Simulation summary

chalcopyrite MgP2Si
functional: optB88-vdW
heat of formation: -0.49 eV/atom

FHfN [P-1]
functional: PET-MAD-S 1.6 (machine-learned potential)
heat of formation: -2.74 eV/atom

TaTe8V [P422]
functional: PBEsol
remark: doubtful: it includes the strain energy of another functional's geometry
heat of formation: -0.22 eV/atom

ordered Hf0.5Zr0.5S2 [P2/m], atomically thin sheet, 1L
functional: SevenNet-l3i5+D3(BJ) (machine-learned potential)
heat of formation: -1.57 eV/atom

HfPt2S8Sn, atomically thin sheet
functional: r²SCAN
heat of formation: -0.74 eV/atom

MoS2Se2Sn [Pm]
functional: PBEsol
remark: doubtful: it includes the strain energy of another functional's geometry
heat of formation: -0.33 eV/atom

As5In6Sb [P3m1]
functional: PBE+D3(BJ)
remark: doubtful: it includes the strain energy of another functional's geometry
heat of formation: -0.14 eV/atom

BiHfSb5Sr [P4/mmm]
functional: PET-OMat-S (machine-learned potential)
heat of formation: -0.18 eV/atom

C3GePb2Si2 [Fmm2]
functional: PBEsol
heat of formation: 0.75 eV/atom

ordered Mo0.5W0.5Te2 [C2/m]
functional: PET-OMAD-S (machine-learned potential)
remark: doubtful: it includes the strain energy of another functional's geometry
heat of formation: -0.15 eV/atom

CoFeNi [P3m1]
functional: PET-OMat-S (machine-learned potential)
heat of formation: 0.02 eV/atom

Bi3Cl3Pb2Sr2 [Cm]
functional: PBE
heat of formation: -1.07 eV/atom

AlTi [P-6m2]
functional: PET-OMAD-S (machine-learned potential)
heat of formation: -0.24 eV/atom
lab value: AlTi (P4/mmm): formation enthalpy -0.389 eV/atom (298 K)

HfSeSn2Te5, atomically thin sheet
functional: PBEsol
heat of formation: -0.31 eV/atom

CuPt-ordered In0.5Al0.5P
functional: rSCAN
remark: doubtful: it includes the strain energy of another functional's geometry
heat of formation: -0.54 eV/atom

PdPt4 [C2/m]
functional: PBEsol
heat of formation: -0.02 eV/atom

TiAlO3 [R3c]
functional: PBEsol
heat of formation: -2.91 eV/atom

LaN4Y3 [Pm-3m]
functional: PET-OMat-S (machine-learned potential)
heat of formation: -1.62 eV/atom

γ-CuTi-type AgZr
functional: PET-MAD-S 1.6 (machine-learned potential)
heat of formation: -0.13 eV/atom

C6Si3TaTi2 [P3m1]
functional: r²SCAN
heat of formation: -0.25 eV/atom

MgTlY [P-62m]
functional: MACE-MPA-0 (machine-learned potential)
heat of formation: -0.35 eV/atom

ordered Sb2Se1.5Te1.5 [C2/m]
functional: rev-vdW-DF2
heat of formation: -0.19 eV/atom

K2WBrCl5 [I4mm]
functional: r²SCAN
heat of formation: -1.48 eV/atom

AlLa2O6Y [R-3]
functional: MACE-MPA-0 (machine-learned potential)
heat of formation: -3.47 eV/atom